Computed values

r²SCAN+rVV10 predicts that the rubidium silver iridium chloride RbAg2IrCl8 (space group P-1, #2) has a silver site moment of 0.24 Bohr magnetons and an iridium site moment of 0.42 Bohr magnetons.
r2SCAN gives EuPdH3 (space group Pm-3m) a europium site moment of 6.74 Bohr magnetons.